DFT results

| formula | symmetry | functional | remark | ΔH_f [eV per atom] |
|---|---|---|---|---|
| Co4Ni3Pt2Cu | Cm | PET-OMat-S (machine-learned potential) | - | -0.01 |
| Ba2CuAg3O4 | C2/m | SevenNet-0 (machine-learned potential) | - | -1.23 |
| Ag4CuNi4 | C2/m | r2SCAN meta-GGA | - | 0.16 |
| Cu2CdSiS4 | I-42m | DFT-LDA | - | -0.65 |
| AgZn2GaS2Se2 | Cm | DFT (PBEsol) | - | -0.55 |
| In3Ga5Se4S4 | Pm | r2SCAN+D3(BJ) | - | -0.72 |
| MgIrZn2 | I4/mmm | HSE06 hybrid DFT | doubtful: it includes the strain energy of another functional's geometry | -0.34 |
| ScMoB2 | Amm2 | DFT (PBEsol) | - | -0.64 |